First-principles data

Cu3Ga3Te4Se2 (space group C2), N(Te), site 4c at 0.08 0.25 0.56; HSE; transition level above valence band (0/-1): 0.03 eV; transition level below conduction band (0/-1): 1.28 eV
4H-silicon carbide, B(Si)–Al(Si) complex; r²SCAN; transition level above valence band (0/-1): 0.19 eV; transition level above valence band (-1/-2): 0.70 eV
Ba3SrZn2W2O12 (space group R3m), V(Sr); HSE; transition level above valence band (+2/-2): 1.02 eV; transition level below conduction band (+2/-2): 3.46 eV
Ba2InSbSe5 (space group Cmc21), Te(Sb); HSE (remark: By its imaginary polar vibration the perfect crystal would distort at 0 K, and these numbers are for the undistorted form); transition level above valence band (+1/-1): 0.88 eV; transition level below conduction band (+1/-1): 0.59 eV
Sc2S3 (space group P-1), F on S's site, site 2i at 0.35 0.22 0.38; r2SCAN with HSE06 band edges; transition level above valence band (+1/0): 2.19 eV; transition level below conduction band (+1/0): 0.04 eV
BaSr2F6 (space group I4/mmm), Li(Sr); DD-RSH-CAM (remark: further charges may be stable); transition level above valence band (+1/0): 2.06 eV; transition level below conduction band (+1/0): 10.42 eV; transition level above valence band (0/-1): 3.96 eV; transition level below conduction band (0/-1): 8.53 eV
ordered Sc0.5Al0.5N (space group Pmc21), C(N), site 2a at 0 0.18 0.56; HSE; transition level above valence band (+1/0): 0.87 eV; transition level below conduction band (+1/0): 3.36 eV; transition level above valence band (0/-1): 1.55 eV; transition level below conduction band (0/-1): 2.67 eV
chalcopyrite In0.5Al0.5As, Mg(In); DD-RSH-CAM; transition level above valence band (0/-1): 0.04 eV; transition level below conduction band (0/-1): 1.76 eV